We ran r2SCAN meta-GGA on BaAuSn in Imm2 and found that its elastic stiffness constant C11 is 101 GPa, its elastic stiffness constant C12 is 29.9 GPa, its elastic stiffness constant C13 is 33.5 GPa, its elastic stiffness constant C22 is 60.2 GPa, its elastic stiffness constant C23 is 33.6 GPa and its elastic stiffness constant C33 is 77.3 GPa.